Simulation summary

* Hg5Zn3Se4Te4 (Cm, #8): B1WC (remark: doubtful: it includes the strain energy of another functional's geometry) mixing energy relative to Zn2SeTe and Hg2SeTe in the P3m1 structure 16.43 meV/atom
* Hg3Zn5Se4Te4 (Cm, #8): MS1 (remark: doubtful: it includes the strain energy of another functional's geometry) mixing energy relative to Zn2SeTe and Hg2SeTe in the P3m1 structure 14.75 meV/atom